First-principles data

Formula & Case & Method & Remark & Average high-frequency dielectric constant ε∞ \\
\hline
monoclinic (P21/c) HfO2 with Fe on 6.25% of the cation sites and compensating vacancies on 1.56% of the O sites & stress-free, one quasi-random Hf30Fe2O63 cell & DFT-PBEsol & not checked against measurements & 5.11 \\